DFT results

clean GaP(001)-(2×4), heterodimer-terminated, reaction AsH2C(CH3)3(g) → AsHC(CH3)3* + H* (dissociative adsorption; AsHC(CH3)3 goes to the Ga atom and H to the P atom) at the two atoms of one dimer (bare Ga and bare P), cell area 2.36 nm² | r2SCAN+rVV10 | μz(TS) − μz(initial surface) per cell with z pointing out of the surface 0.52 e Å | product-state change in the outward cell dipole, referenced to the surface before the step -0.03 e Å
β-Si3N4(0001) with 6.0 Cl and 6.0 NH per nm², etch step (*N)2(*NH)SiCl + HF(g) + HF(g) → (*N)(*NH)SiClF + *NH + HF(g) (HF breaking the Si-N back bond (to *N), with a second HF as the proton's relay), 1.50 nm² cell | r2SCAN+rVV10 | shift in the out-of-plane dipole per cell relative to the pre-step surface (positive toward vacuum, after reaction and loss of any volatile product) -0.08 e Å
clean AlN(11-20), reaction Zn(C2H5)2(g) → ZnC2H5* + C2H5* (dissociative adsorption; ZnC2H5 goes to the N atom and C2H5 to the Al atom) at two bonded surface atoms (bare Al and bare N), 1.07 nm² cell | r2SCAN+rVV10 (remark: the path is probably at a poor site) | product-state change in the outward cell dipole, referenced to the surface before the step 0.13 e Å
Si(001)-(2×1):H, reaction GaCH3(g) + H* → GaH(CH3)* (insertion in a surface bond) at a surface Ge atom next to Ge, cell area 2.36 nm² | r2SCAN+rVV10 | μz(TS) − μz(initial surface) per cell with z pointing out of the surface 0.08 e Å | net charge on the reacting Ge atom from Hirshfeld population analysis of the transition state 0.02 e | net charge on the reacting H atom from Hirshfeld population analysis of the transition state -0.08 e | net charge on the reacting Ga atom from Hirshfeld population analysis of the transition state 0.27 e | product-state change in the outward cell dipole, referenced to the surface before the step 0.12 e Å